First-principles data

SiO2(101) (α-cristobalite, 4.9 single silanols/nm²), reaction O-H* + InMe2(dmp) → O-InMe(dmp)* + CH4 (first ligand exchange; dmp = 3-dimethylaminopropyl), cell area 1.63 nm²
functional: transition-state theory on HSE06-D3(BJ)//r2SCAN+rVV10
remark: r2SCAN+rVV10 missed its lab check on barriers
log10 of the rate constant of crossing the barrier in s⁻¹ (from the adsorbed state, 100 °C): 4.7
log10 of the rate constant of crossing the barrier in s⁻¹ (from the adsorbed state, 200 °C): 6.5
log10 of the rate constant of crossing the barrier in s⁻¹ (from the adsorbed state, 300 °C): 7.7
log10 of the rate constant of crossing the barrier in s⁻¹ (from the adsorbed state, 400 °C): 8.5

clean strained-Si (001) surface (2×1, −1.5% in-plane strain), neutral Te atom on Si's site, 2.29 nm² supercell
functional: HSE06-D3(BJ)//r2SCAN+rVV10
remark: r2SCAN+rVV10 missed its lab check; its electronic state is in doubt; may include the trapping of the dopant's carrier
segregation energy from the ninth atomic layer to the second atomic layer (negative if favourable): -1.65 eV
segregation energy from the ninth atomic layer to the third atomic layer (between the dimer rows) (negative if favourable): -0.81 eV
segregation energy from the ninth atomic layer to the fourth atomic layer (between the dimer rows) (negative if favourable): -0.66 eV
segregation energy from the ninth atomic layer to the sixth atomic layer (negative if favourable): -0.32 eV

O2 adsorbate on a clean amorphous Al2O3 substrate, adsorbed without dissociation, 0.90/nm²
functional: r2SCAN+rVV10
remark: one small patch, and a learned potential made the glass
net Bader charge on the adsorbate: -0.05 e
vacuum level shift on adsorption: -0.35 eV
magnitude of the adsorbate's Hirshfeld spin moment: 1.91 μB

polar orthorhombic (Pca21) HfO2 with Sr on 3.12% of the cation sites and compensating vacancies on 1.56% of the O sites, (001) film at +2% biaxial strain, one quasi-random Hf31SrO63 cell, uniform polarization reversal through the tetragonal structure
functional: PBEsol
remark: not checked against measurements; the tetragonal structure is no minimum here, so the path may pass by others
energy of the reversed state relative to the start, with the dopants left in place: 19.6 meV per formula unit
spontaneous polarization (half the charge switched along c): 42.6 μC/cm²

dissociation of adsorbed SiH2I2 into SiHI2* and H* on Si-terminated NiSi2(111) bearing 5.2 CH2CHCH2 per nm², supercell area of 1.15 nm²
functional: rev-vdW-DF2
remark: this method missed its lab check on clean surfaces' barriers; the layer has a lower arrangement that the search missed; the surface itself rearranges; the search may have missed a lower arrangement of the layer; the barrier may be too low, as DFT didn't follow the whole path
energy of the transition state relative to the gas-phase reactant: 0.68 eV

reaction cyclo[CH2CHCHCHCHCH]* → C6H6* + H* on Mo/Si-terminated tetragonal MoSi2(110)
functional: harmonic transition-state theory on RPBE//rev-vdW-DF2
log10 of the forward rate constant in s⁻¹ (200 °C): 9.6
log10 of the forward rate constant in s⁻¹ (300 °C): 10.6
log10 of the forward rate constant in s⁻¹ (400 °C): 11.3
log10 of the backward rate constant in s⁻¹ (300 °C, per site at unit coverages): 4.6

wurtzite AlN (P63mc), Si_Al-V_N, net spin moment: 0 μB for charge 0, 1 μB for charge -1
functional: HISS
remark: such values missed their lab check
relaxation energy (charge 0, from the geometry of charge -1): 0.88 eV
Huang Rhys factor (charge 0, from the geometry of charge -1): 17
effective phonon energy (charge 0, along the 0/-1 configuration coordinate): 45 meV
relaxation energy (charge -1, from the geometry of charge 0): 0.86 eV
Huang Rhys factor (charge -1, from the geometry of charge 0): 16
effective phonon energy (charge -1, along the 0/-1 configuration coordinate): 47 meV

amorphous In-Zn-O with In:Zn = 2:1, O atom (bonded to 4 In at 2.13 to 2.41 Å) (the higher in coupling of 2 such), melt-quench model no. 7, without defects
functional: r2SCAN with semicore states
remark: such values missed their lab check; a learned potential made the glass
quadrupole coupling C_Q of ¹⁷O: 1.86 MHz

SiH2I2 on Si-terminated tetragonal WSi2(112) with 14.5 preadsorbed Si atoms/nm², supercell area of 1.24 nm²
functional: rev-vdW-DF2
remark: this method missed its lab check on clean surfaces; the surface itself rearranges; the layer rearranges into a lower form than its reference; an adsorbed state may be short-lived; the search may have missed a lower arrangement of the layer
adsorption energy (negative if bound): -0.83 eV
change in adsorption energy from the clean surface (positive if weaker): -0.20 eV

bcc Mo Σ19 (116)[1-10] symmetric tilt grain boundary containing Zr, Mo substitutional site, 2.6 Å off the boundary plane, 1 solute/0.61 nm²
functional: r²SCAN
remark: this method missed its lab check
segregation energy from a substitutional site in bulk Mo (negative if bound): -0.44 eV

Ni (Fm-3m), B_i center, FM, p_B2H6 = p_H2 = 1 bar, compound phases excluded
functional: RPBE
remark: this method missed its lab check on heats of solution; beyond the dilute limit, so only a formal value
log10 of the solubility in B atoms per host atom (100 °C): 3.8
log10 of the solubility in B atoms per host atom (400 °C): 4.4
log10 of the solubility in B atoms per host atom (800 °C): 4.7

acetic acid adsorbed on fluorinated rutile GeO2(110), with 5.6 terminal F and 5.6 bridging F per nm², coverage 0.93 per nm², reacted: split into C2H4OF (with F from the surface, unbound) and O (on Ge), 1 C-O bond opened
functional: ωB97M-V//r2SCAN+rVV10
remark: not checked against measurements; depends on the slab's thickness; other products may be lower
reactive adsorption energy from the gas (negative if exothermic): -0.89 eV

monoclinic HfO2 (P21/c), Sr on Hf's site next to interstitial Li, net spin 0 μB at charge +1 and 1 μB at charge 0
functional: HSE06
remark: one charge is never the lowest (negative U)
transition level above valence band (+1/0): 1.32 eV
transition level below conduction band (+1/0): 4.40 eV

zinc-blende InAs (F-43m), Mn on In's site, charge -1, 5 unpaired electrons, no free-carrier scattering, 1e20 defects/cm³
functional: PBEsol (partly with r2SCAN force constants) + T-matrix and Boltzmann transport
remark: the same calculation in r2SCAN missed its lab check on dopants that give free carriers; leaves out scattering by the defect's spin or reorientation; the change in the bonds probably reaches beyond the atoms calculated; the host's gap nearly or wholly closes in this functional
mean phonon-defect scattering rate from the mass change alone (0.5 THz): 0.020 ns⁻¹
mean phonon-defect scattering rate from the mass change alone (1 THz): 0.53 ns⁻¹
mean phonon-defect scattering rate from the mass change alone (1.5 THz): 9.8 ns⁻¹
mean phonon-defect scattering rate from the mass change alone (2 THz): 21 ns⁻¹

amorphous In-Ga-Zn oxide (In:Ga:Zn = 1:2:1), In atom (with a share of the trapped electrons; neighbours O at 2.14, 2.20, 2.25, 2.26 and 2.27 Å; nearest metal Ga at 2.81 Å; 2.0 Å from the defect) at an O vacancy with one H 3.9 Å away (charge -1; as H on metal; the missing O was bonded to 1 In, 2 Ga and 1 Zn; the metals nearest to the vacant site are Ga at 1.8 Å, In at 2.0 Å, In at 2.2 Å, Zn at 2.5 Å and In at 3.2 Å)
functional: HSE06 on r2SCAN geometries
remark: such values missed their lab check, which had only other elements; a learned potential made the glass; the structure isn't a minimum in HSE06; metals trap two of the electrons, and in HSE06 such forms are almost never as stable as charge +1; the sign means little, as η is near 1
quadrupole coupling C_Q of ¹¹⁵In: -111 MHz
field-gradient asymmetry η: 1

4H-SiC, Pd_Si center, polytype 4H, site Si_h, q = +2, N_def = 1E20 cm^-3, carrier scattering excluded
functional: r2SCAN + T-matrix and Boltzmann transport
remark: this method missed its lab check on dopants that give free carriers; the defect's scattering is probably a little low
mean phonon-defect scattering rate from the force-constant change alone (2 THz): 0.17 ns⁻¹
mean phonon-defect scattering rate from the force-constant change alone (3 THz): 0.91 ns⁻¹
mean phonon-defect scattering rate from the force-constant change alone (4 THz): 3.2 ns⁻¹
mean phonon-defect scattering rate from the force-constant change alone (6 THz): 31 ns⁻¹
mean phonon-defect scattering rate from the force-constant change alone (8 THz): 140 ns⁻¹
mean phonon-defect scattering rate from the force-constant change alone (12 THz): 78 ns⁻¹

InSb (F-43m) with Be on 3.12% of the In sites (4.5×10²⁰ cm⁻³), periodic array of neutral dopants, at the undoped r2SCAN+rVV10 lattice, no spin-orbit coupling
functional: LAK on r2SCAN geometries
remark: the same calculation in HSE06 missed its lab check
rise of the absorption edge (undoped host with as many holes in rigid bands): 0.399 eV
optical effective mass (undoped host with as many holes in rigid bands): 0.380 m_e
unscreened plasma energy (undoped host with as many holes in rigid bands): 1.28 eV

interstitial O near the interface of Al2O3 on As-terminated In0.5Ga0.5As(001), 3.1 Å into the In0.5Ga0.5As from interface 1, the upper As-terminated (001) face of In0.5Ga0.5As against Al2O3, bonded to 1 As + 1 Ga at charge 0, bonded to 1 Al + 1 Ga at charge -2
functional: HSE06
remark: one site in one model; shallow levels aren't counted
stable charge across the gap of In0.5Ga0.5As: 0.00 e

interstitial oxygen in low-density amorphous InGaZnO4 (5.24 g/cm³), at a site where it rests at charge 0 as a peroxide ion, with O bonded to Zn at 1.96 Å, Zn at 2.10 Å, In at 2.23 Å, and O bonded to Zn at 2.01 Å, In at 2.32 Å, Fermi level at the conduction band minimum, against ½O2
functional: DD-PBE0
remark: a learned potential made the glass; not checked against measurements, and a related check on crystals missed; one site in one model; a lower form exists
formation energy (charge -2): -2.23 eV

Si(111) with a monolayer of H (one on each outermost Si atom), etch step (*Si)3SiI + HI(g) → (*Si)2SiI2 + *SiH (HI breaking the Si-Si back bond), cell area 1.15 nm²
functional: transition-state theory on RPBE//r2SCAN+rVV10
remark: r2SCAN+rVV10 missed its lab check on barriers
log10 of the rate of crossing the barrier in s⁻¹ (from the gas at 1 Torr, per free site, 25 °C): -38.3
log10 of the rate of crossing the barrier in s⁻¹ (from the gas at 1 Torr, per free site, 250 °C): -20.6
log10 of the rate of crossing the barrier in s⁻¹ (from the gas at 1 Torr, per free site, 600 °C): -11.1

Ge (Fd-3m), Se substituting for Ge at the 30° Shockley partial, Burgers vector 1/6⟨112⟩, line along ⟨110⟩, glide plane (111), core structure: glide set, with its core atoms paired along the line, one defect per 16.1 Å of line
functional: r²SCAN
distance from Se to its nearest atom (in the bulk, charge +1): 2.62 Å
Löwdin charge of Se (in the bulk, charge +1): 0.03 e
Hirshfeld moment of Se (in the bulk, charge +1): 0.04 μB

amorphous Ga-Zn-O with Ga:Zn = 5:1, O atom (neighbours Ga at 1.83 Å (which has 4 O), Ga at 1.89 Å (5 O), Ga at 1.93 Å (3 O); 3.0 Å from the defect) at an O vacancy (charge 0; the missing O was bonded to 3 Ga; nearest metals Ga at 1.5 Å, Ga at 1.6 Å, Ga at 2.3 Å, Ga at 3.4 Å and Ga at 3.4 Å), broadened by 1 eV, energy scale aligned to the experimental peak of ZnO
functional: r2SCAN with a full core hole
remark: not checked against measurements; a learned potential made the glass
peak cross-section of the O K-edge absorption (1st of 3 peaks): 1.18 Mb
peak cross-section of the O K-edge absorption (2nd of 3 peaks): 0.75 Mb
peak cross-section of the O K-edge absorption (3rd of 3 peaks): 0.44 Mb

splitting of the Si–H bond of the silicon-mimicking cluster Si(SiH3)2F-H by a water molecule with H3PO4 assisting in aqueous media, 3 additional explicit H₂O, etchant at 1 mol L⁻¹, associative reaction path
functional: r2SCAN-D4/SMD//B3LYP-D4
remark: this method missed its lab check
Gibbs energy of the reactant complex relative to the separated reactants (25 °C): 13.8 kJ/mol
Gibbs energy of the first transition state relative to the separated reactants (Si-O forms, 25 °C): 80.3 kJ/mol
Gibbs energy of the first intermediate relative to the separated reactants (adduct, 25 °C): 55.8 kJ/mol
Gibbs energy of the second intermediate relative to the separated reactants (adduct, 25 °C): 57.6 kJ/mol
Gibbs energy of the third transition state relative to the separated reactants (Si-H breaks and H transfer, 25 °C): 63.3 kJ/mol
Gibbs energy of the product complex relative to the separated reactants (25 °C): -51.6 kJ/mol

ZrHfO4 (Pc), Sc_Hf center, polar orthorhombic phase, Hf and Zr in alternate (001) planes, charge +1, spin 1, about C1 symmetry, nucleus: Hf with 7 O at 2.02 to 2.25 Å, 2.25 Å from the atom with the most spin
functional: PBEsol on HSE06 geometries
remark: a lower, rearranged state exists; the isotropic part lacks core polarization
isotropic ¹⁷⁷Hf hyperfine coupling a: -6.66 MHz
axial ¹⁷⁷Hf hyperfine coupling b (A∥ = a + 2b): 0.22 MHz

WC (P-6m2), WC-type structure, under a constant hydrostatic tension of 2 GPa, in shear on (0001) along [1-100], other stresses relaxed, stress and strain counted from the hydrostatic state
functional: r²SCAN
true shear stress (at 1.4% shear strain): 4.37 GPa
true shear stress (at 3.5% shear strain): 10.8 GPa
true shear stress (at 7% shear strain): 21.1 GPa
true shear stress (at 10.5% shear strain): 29.8 GPa
true shear stress (at 12.2% shear strain): 33.0 GPa
true shear stress (at 14% shear strain): 35.2 GPa

Al7ScN8 (Cm), Pt_Sc center, alloy with an ordered atomic arrangement
functional: r2SCAN with HSE06 band edges
remark: such peaks were too low in GaN
emission peak if radiative (hole capture at charge -1): 2.31 eV

amorphous Ga-Zn-O with Ga:Zn = 1:2, O atom (bonded to 4 Zn; 2.69 Å from the defect) at an O vacancy with one H 2.6 Å away (charge -1; as H on metal; the missing O was bonded to 4 Zn; the metals nearest to the vacant site are Zn at 1.5 Å, Zn at 1.6 Å, Zn at 1.8 Å, Zn at 2.1 Å and Zn at 3.5 Å)
functional: HSE06 on r2SCAN geometries
remark: such values missed their lab check; a learned potential made the glass; metals trap two of the electrons, and in HSE06 such forms are almost never as stable as charge +1
quadrupole coupling C_Q of ¹⁷O: -3.28 MHz

In-Sb bond oxidation in an aqueous medium with Br2 as the oxidizing agent (InSb represented by an InCl2(H2O)-SbH2 cluster), +3 explicit H2O, 1 M etchant, 1-step oxidation, alternative to the lowest route found
functional: r2SCAN-D4/SMD//B3LYP-D4
remark: this method missed its lab check; the metal has fewer neighbors than in many solids, so may react far more easily than its film; the metal may hold too few waters; ωB97M-V's barriers on metals are below measured ones
Gibbs energy barrier at 25 °C (largest rise from the reactants or any minimum reached first): 12.9 kJ/mol

amorphous indium gallium zinc oxide with an atomic ratio of In:Ga:Zn = 2:1:1, Ga atom (bonded to 4 O; 3.82 Å from the defect) at an O vacancy holding one H (charge -1; as H on metal; the missing O was bonded to 1 Ga and 2 Zn; nearest metals Zn at 1.6 Å, Ga at 1.6 Å, Zn at 2.6 Å, Zn at 2.7 Å and Zn at 3.4 Å)
functional: HSE06 on r2SCAN geometries
remark: such values missed their lab check; a learned potential made the glass; it may ionize in a larger cell; metals trap two of the electrons, and in HSE06 such forms are almost never as stable as charge +1
quadrupole coupling C_Q of ⁷¹Ga: -13.1 MHz

isolated Ti adatom at the A step of stepped Os(0001) (square microfacet)
functional: transition-state theory on PBEsol with r2SCAN+rVV10's prefactor
remark: the same calculation in r2SCAN+rVV10 missed its lab check on barriers
rate per path of hopping along the step's foot (25 °C): 0.036 s⁻¹
rate per path of hopping along the step's foot (100 °C): 25 s⁻¹
rate per path of hopping along the step's foot (250 °C): 44000 s⁻¹
rate per path of hopping along the step's foot (400 °C): 2.8e+06 s⁻¹

gaseous SnH3(tBu), name: (tert-butyl)trihydridotin
functional: G0W0@ωB97X-D3(BJ)//ωB97X-D3(BJ)
binding energy of occupied level 1 (counted from the highest, with levels of like energy grouped): 9.5 eV

pristine Rh(111), ordered monolayer of the carboxylic acid C7H5F9O2 (R-COOH → RCOO* + ½ H2, R = 1H,1H,2H,2H-perfluorohexyl), molecules packed at 3.22 per nm², 2 to a cell
functional: rev-vdW-DF2
number of gauche bonds in the tails: 0 per cell
mean number of bonds to the surface: 2 per molecule
mean bond length from the molecule's O to the surface's Rh: 2.08 Å